Simulation summary

WSi2 (space group I4/mmm), C11b structure, in biaxial tension in (001), equal strains in the plane, free along its normal by RPBE (remark: past the first instability in r2SCAN) => true stress averaged over the two in-plane directions at ε_biax = 14% 34.7 GPa, true stress averaged over the two in-plane directions at ε_biax = 16% 34.9 GPa, true stress averaged over the two in-plane directions at ε_biax = 18% 34.1 GPa
indium phosphide (space group F-43m), (111) equi-biaxial tensile straining with free Poisson relaxation perpendicular to the plane by DFT (r2SCAN) => true stress averaged over the two in-plane directions at ε_biax = 24% 11.9 GPa, true stress averaged over the two in-plane directions at ε_biax = 26% 11.6 GPa
molybdenum (space group Im-3m), (111) equi-biaxial tensile straining with free Poisson relaxation perpendicular to the plane by DFT (r2SCAN) => true stress averaged over the two in-plane directions at ε_biax = 0.8% 3.19 GPa, true stress averaged over the two in-plane directions at ε_biax = 2% 7.96 GPa, true stress averaged over the two in-plane directions at ε_biax = 4% 15.4 GPa
copper (space group Fm-3m), (110) equi-biaxial tensile straining with free Poisson relaxation perpendicular to the plane by RPBE (remark: past the first instability in r2SCAN) => true stress averaged over the two in-plane directions at ε_biax = 20% 19.0 GPa, true stress averaged over the two in-plane directions at ε_biax = 22% 18.9 GPa, true stress averaged over the two in-plane directions at ε_biax = 24% 18.7 GPa, true stress averaged over the two in-plane directions at ε_biax = 26% 18.3 GPa
lithium niobate (space group R3c), LiNbO3 prototype, isotropic in-plane tensile strain in (10-10), out-of-plane dimension relaxed by RPBE => true stress averaged over the two in-plane directions at ε_biax = 0.8% 1.37 GPa, true stress averaged over the two in-plane directions at ε_biax = 2% 3.09 GPa, true stress averaged over the two in-plane directions at ε_biax = 3% 4.27 GPa, true stress averaged over the two in-plane directions at ε_biax = 4% 5.06 GPa, true stress averaged over the two in-plane directions at ε_biax = 4.6% 5.14 GPa, true stress averaged over the two in-plane directions at ε_biax = 5% 5.11 GPa
nickel monosilicide (space group Pnma), MnP-type, b < a < c, equibiaxial tensile strain in the (100) plane, relaxed along the plane normal by RPBE (remark: not well converged with the k-mesh, so an early peak may not be real) => true stress averaged over the two in-plane directions at ε_biax = 7.5% 11.5 GPa, true stress averaged over the two in-plane directions at ε_biax = 7.8% 11.2 GPa, true stress averaged over the two in-plane directions at ε_biax = 8% 10.5 GPa
carbon (space group Fd-3m), (100) equi-biaxial tensile straining with free Poisson relaxation perpendicular to the plane by RPBE => true stress averaged over the two in-plane directions at ε_biax = 24% 105.8 GPa, true stress averaged over the two in-plane directions at ε_biax = 26% 105.8 GPa, true stress averaged over the two in-plane directions at ε_biax = 28% 105.2 GPa, true stress averaged over the two in-plane directions at ε_biax = 30% 103.9 GPa, true stress averaged over the two in-plane directions at ε_biax = 32% 102.3 GPa
nickel monoaluminide (space group Pm-3m), (111) equi-biaxial tensile straining with free Poisson relaxation perpendicular to the plane by RPBE => true stress averaged over the two in-plane directions at ε_biax = 0.8% 2.56 GPa, true stress averaged over the two in-plane directions at ε_biax = 2% 6.15 GPa, true stress averaged over the two in-plane directions at ε_biax = 4% 11.3 GPa, true stress averaged over the two in-plane directions at ε_biax = 6% 15.5 GPa, true stress averaged over the two in-plane directions at ε_biax = 8% 18.8 GPa
Ru (space group P63/mmc), in biaxial tension in (0001), equal strains in the plane, free along its normal by DFT (r2SCAN) => true stress averaged over the two in-plane directions at ε_biax = 0.8% 5.32 GPa, true stress averaged over the two in-plane directions at ε_biax = 2% 12.4 GPa, true stress averaged over the two in-plane directions at ε_biax = 4% 21.9 GPa, true stress averaged over the two in-plane directions at ε_biax = 6% 28.8 GPa, true stress averaged over the two in-plane directions at ε_biax = 8% 33.2 GPa, true stress averaged over the two in-plane directions at ε_biax = 10% 35.7 GPa
SiC (space group P63mc), 4H polytype, in biaxial tension in (0001), equal strains in the plane, free along its normal by RPBE => true stress averaged over the two in-plane directions at ε_biax = 24% 42.0 GPa
hafnium oxide (space group P21/c), baddeleyite phase, a < b < c, β = 100°, equibiaxial tensile strain in the (010) plane, relaxed along the plane normal by DFT-PBEsol (remark: past the first instability in r2SCAN) => true stress averaged over the two in-plane directions at ε_biax = 5% 14.3 GPa, true stress averaged over the two in-plane directions at ε_biax = 6% 15.7 GPa, true stress averaged over the two in-plane directions at ε_biax = 6.6% 15.9 GPa, true stress averaged over the two in-plane directions at ε_biax = 7% 15.9 GPa, true stress averaged over the two in-plane directions at ε_biax = 7.5% 15.4 GPa, true stress averaged over the two in-plane directions at ε_biax = 8% 14.5 GPa
germanium (space group Fd-3m), (100) equi-biaxial tensile straining with free Poisson relaxation perpendicular to the plane by DFT (r2SCAN) => true stress averaged over the two in-plane directions at ε_biax = 20% 10.0 GPa
silicon nitride (space group P63/m), beta-Si3N4 lattice, stretched by the same strain along two orthogonal axes in (0001), thickness free to change by RPBE => true stress averaged over the two in-plane directions at ε_biax = 0.8% 4.15 GPa, true stress averaged over the two in-plane directions at ε_biax = 2% 10.1 GPa, true stress averaged over the two in-plane directions at ε_biax = 4% 18.9 GPa, true stress averaged over the two in-plane directions at ε_biax = 6% 26.3 GPa, true stress averaged over the two in-plane directions at ε_biax = 8% 32.2 GPa, true stress averaged over the two in-plane directions at ε_biax = 10% 36.6 GPa
gallium arsenide (space group F-43m), (110) equi-biaxial tensile straining with free Poisson relaxation perpendicular to the plane by DFT-PBEsol => true stress averaged over the two in-plane directions at ε_biax = 12% 11.1 GPa, true stress averaged over the two in-plane directions at ε_biax = 14% 11.7 GPa, true stress averaged over the two in-plane directions at ε_biax = 16% 12.0 GPa, true stress averaged over the two in-plane directions at ε_biax = 18% 12.0 GPa, true stress averaged over the two in-plane directions at ε_biax = 20% 11.8 GPa
Si (space group Fd-3m), in biaxial tension in (100), equal strains in the plane, free along its normal by RPBE => true stress averaged over the two in-plane directions at ε_biax = 0.8% 1.29 GPa, true stress averaged over the two in-plane directions at ε_biax = 2% 3.10 GPa, true stress averaged over the two in-plane directions at ε_biax = 4% 5.84 GPa, true stress averaged over the two in-plane directions at ε_biax = 6% 8.20 GPa, true stress averaged over the two in-plane directions at ε_biax = 8% 10.2 GPa, true stress averaged over the two in-plane directions at ε_biax = 10% 11.8 GPa
silica (space group P3121), α-quartz form, balanced biaxial tensile strain parallel to (11-20), with Poisson relaxation along the normal by DFT (r2SCAN) => true stress averaged over the two in-plane directions at ε_biax = 6.5% 8.36 GPa, true stress averaged over the two in-plane directions at ε_biax = 7% 9.48 GPa, true stress averaged over the two in-plane directions at ε_biax = 8% 11.7 GPa, true stress averaged over the two in-plane directions at ε_biax = 10% 15.9 GPa, true stress averaged over the two in-plane directions at ε_biax = 12% 20.1 GPa, true stress averaged over the two in-plane directions at ε_biax = 14% 24.0 GPa